First-principles data

Calculations on RbCaH$_{2}$F in P4/mmm with r²SCAN (remark: without LO-TO splitting) yield a highest Γ-point phonon frequency of 1148 cm-1.
Calculations on SnSTe in I2$_{1}$2$_{1}$2$_{1}$ (uniaxial ε_[100] = -3%, ε$_{⊥}$ = 0) with r²SCAN (remark: without LO-TO splitting) yield a highest Γ-point phonon frequency of 327 cm-1.
Calculations on NiAs-type NbS in P6$_{3}$/mmc (uniaxially strained by +2% along [1-100]) with r²SCAN (remark: without LO-TO splitting) yield a highest Γ-point phonon frequency of 375 cm-1.
With PET-OMAD-S (machine-learned potential), we obtain for Ti2W2CN3 in Pmm2 (remark: without LO-TO splitting) a highest Γ-point phonon frequency of 604 cm-1.
Calculations on LiSrZnF$_{6}$ in P312 (biaxially strained by -0.75% in the (0001) plane) with PBEsol (remark: without LO-TO splitting) yield a highest Γ-point phonon frequency of 452 cm-1.
Calculations on NaInTe2 in P-3m1 with PET-OMat-S (machine-learned potential) (remark: without LO-TO splitting) yield a highest Γ-point phonon frequency of 163 cm-1.
Calculations on MgZrCo in Cmcm (at p = 9 GPa) with PBEsol (remark: without LO-TO splitting) yield a highest Γ-point phonon frequency of 327 cm-1.
With PET-OMat-S (machine-learned potential), we obtain for CsNaMg$_{2}$Sb$_{2}$ in P4mm (remark: without LO-TO splitting) a highest Γ-point phonon frequency of 257 cm-1.